First-principles data

We ran HSE06 on r2SCAN geometries on an In atom (with a share of the trapped electrons; neighbours O at 2.15, 2.22 and 2.33 Å; nearest metal Zn at 3.01 Å; 2.03 Å from the defect) at an O vacancy with one H 4.0 Å away (charge -1; as H on metal; the missing O was bonded to 2 In and 1 Ga; the metals nearest to the vacant site are Zn at 1.7 Å, In at 2.0 Å, In at 2.5 Å, Zn at 3.0 Å and Ga at 3.5 Å) in InGaZnO4 (amorphous, quench rate = 270 K/ps) (remark: such values missed their lab check, which had only other elements; a learned potential made the glass; it may ionize in a larger cell; metals trap two of the electrons, and in HSE06 such forms are almost never as stable as charge +1) and found that its quadrupole coupling C_Q of ¹¹⁵In is 251 MHz and its field-gradient asymmetry η is 0.75. We ran rev-vdW-DF2 on the reaction CH3CHCHN(CH3)CH3* → N(CH3)2* + CH3CHCH* on Ni/Si-terminated NiSi(010) (axes b < a < c) (remark: not checked against measurements) and found that its reaction energy (each species adsorbed separately) is -0.52 eV. When the gas-phase dissociation WCp(NO) → WCp + NO is calculated with CCSD(T)//ωB97X-D3(BJ) (remark: not checked against measurements; some of this molecule's thresholds have a large triples correction; a ground state's spin is unsure; a structure keeps a stray imaginary mode), the bond dissociation energy at 0 K is 3.81 eV. We ran binary-encounter-Bethe (BEB) theory on G0W0 levels//ωB97X-D3(BJ) on gaseous ZnMe(nBu) (name: butyl(methyl)zinc) (remark: not checked against measurements) and found that its electron energy at the peak of the ionization cross section is 76 eV. We ran r2SCAN+rVV10 on the reaction Al-N-H* + Si2Cl6 → Al-N-Si(SiCl3)Cl2* + HCl (next cycle's ligand exchange; following N-H* + AlMe3 → N-AlMe2* + CH4 and then N-AlMe2* + NH3 → N-AlMe(NH2)* + CH4 and then N-AlMe(NH2)* + NH3 → N-Al(NH2)2* + CH4; the grafted Al is bonded to one N and two NH2 of the surface; SiCl3 = trichlorosilyl) on β-Si3N4(0001) with 6.0 NH2 and 6.0 NH per nm² (1.50 nm² cell) and found that its highest occupied level of the slab (before the step, relative to vacuum) is -4.44 eV, its lowest unoccupied level of the slab (before the step, relative to vacuum) is -0.80 eV, its highest occupied level of the slab (after the step, with any gaseous product gone, relative to vacuum) is -5.26 eV and its lowest unoccupied level of the slab (after the step, with any gaseous product gone, relative to vacuum) is -1.51 eV. When Cr on Ga's site in zinc-blende GaAs (F-43m) (neutral, 3 unpaired electrons, 1e20 defects/cm³) is calculated with HSE06 (partly with r2SCAN force constants) + T-matrix and Boltzmann transport (remark: the same calculation in r2SCAN missed its lab check; leaves out scattering by the defect's spin or reorientation; rough, as its electronic state depends on the k-points; rough, as an atom is too loosely held to be harmonic), the lattice thermal conductivity at 300 K (free paths limited by boundaries to 20 nm) is 5.90 W/(m K), the lattice thermal conductivity at 300 K (free paths limited by boundaries to 100 nm) is 10.9 W/(m K) and the lattice thermal conductivity at 300 K (free paths limited by boundaries to 1000 nm) is 14.8 W/(m K). We ran HSE06 ΔSCF on r2SCAN geometries on an O atom (neighbours Ga at 1.93 Å (which has 3 O), In at 2.06 Å (5 O), In at 2.08 Å (4 O); 2.99 Å from the defect) at an O vacancy (charge 0; the missing O was bonded to 1 In, 1 Ga and 1 Zn; nearest metals Ga at 1.7 Å, Zn at 1.8 Å, Zn at 2.6 Å, In at 2.9 Å and Ga at 3.7 Å) in a-In–Ga–Zn–O with cation ratio In:Ga:Zn = 2:1:2 (remark: not checked against measurements; a learned potential made the glass) and found that its core-level O 1s binding-energy shift (relative to its element's mean in the defect-free film) is -0.04 eV. We ran r2SCAN+rVV10 on CF2/α-cristobalite SiO2(101) with 4.9 Si–H nm⁻² (molecularly adsorbed at 0.61 per nm²) (remark: at best metastable, as a reacted form is lower in r2SCAN+rVV10) and found that its net Bader charge on the adsorbate is 0.00 e and its vacuum level shift on adsorption is -0.08 eV. We ran r2SCAN+rVV10//rev-vdW-DF2 on gaseous Bi2F10 in the saturated vapor over solid BiF5 (chain structure, space group I4/m, 1 formula unit per primitive cell) (remark: the same calculation in rev-vdW-DF2 missed its lab check on differences between like compounds; melting and decomposition are ignored; the crystal's bond lengths may be wrong, to judge by measurements) and found that its mole fraction (at the temperature where the vapor pressure is 1 Torr) is 0.85. We ran RPBE ΔSCF on r2SCAN+rVV10 geometries on a surface Ta atom (bonded to 10 Ta, and to 2 O of the adsorbate; 0.1 Å above the adsorbate-free surface's top heavy atom) beside reacted O2 (split into 2 × O (on Ta)) on pristine Ta(110) (adsorption density 0.81 nm⁻²) (remark: other products may be lower) and found that its core-level Ta 4f7/2 binding energy (from the Fermi level, calibrated to one measured line) is 22.64 eV and its core-level Ta 4f7/2 binding-energy shift (relative to the substrate's own line) is 1.07 eV. We ran DFT-r2SCAN on a Zn atom (bonded to 5 O; 3.53 Å from the defect) at interstitial H (charge -1; as H on metal; nearest metals Zn at 1.6 Å, Zn at 1.8 Å, Ga at 3.1 Å, Ga at 3.2 Å and Zn at 3.3 Å) in amorphous gallium zinc oxide with an atomic Ga:Zn ratio of 1:1 (remark: such values missed their lab check; a learned potential made the glass; usually not the lowest form at this charge) and found that its quadrupole coupling C_Q of ⁶⁷Zn is 17.2 MHz and its field-gradient asymmetry η is 0.75. We ran r2SCAN+rVV10//rev-vdW-DF2 on the reaction AlFI* → AlF* + I* on Al-terminated NiAl(100) (remark: this method puts whole depositions too far uphill) and found that its reaction energy (each species adsorbed separately) is -0.72 eV.